DFT results

Compound, Case, Functional, Remark, Quadrupole coupling C_Q of ⁶⁷Zn [MHz], Field-gradient asymmetry η
amorphous InGaZnO4 (cooled at 270 K/ps), "Zn atom (bonded to 4 O; to 5 O without the defect; 3.91 Å from the defect) at an O vacancy (charge 0; the missing O was bonded to 1 In, 1 Ga and 2 Zn; nearest metals Zn at 1.8 Å, Ga at 1.9 Å, In at 2.0 Å, Zn at 2.5 Å and Zn at 3.7 Å)", r²SCAN, such values missed their lab check; a learned potential made the glass, 27.4, 0.46